[DFT-r2SCAN] MnRhZn6 in P4/mmm, tetragonal: hyperbolic bandwidth = 0.00 eV, C* value in CIELAB colour space = 13, L* value = 83.5, CIELAB a* = 0.00, b* = 13, smallest principal plasma frequency ħω_p = 2.69 eV
[DFT-r2SCAN] Ta in Im-3m, cubic: hyperbolic bandwidth = 0.00 eV, C* value in CIELAB colour space = 15, L* value = 68, CIELAB a* = 15, b* = -3, smallest principal plasma frequency ħω_p = 8.85 eV